Calculated properties

Calculations on the reaction Hf(C2H5)3* + Cl* → Hf vacancy + HfCl(C2H5)3(g) at a top Hf atom (originally bonded to 4 O and 3 Cl) on chlorinated ($\bar{1}$11)-oriented slab of monoclinic HfO$_{2}$ with 9.2 × 10¹⁴ chlorine atoms per cm² (in-plane supercell area: 1.31 nm2) with RPBE//r²SCAN+rVV10 (remark: not checked against measurements; includes the strain of a crowded layer; may include a rearrangement of the surface) yield a desorption energy of the etch product of -0.47 eV.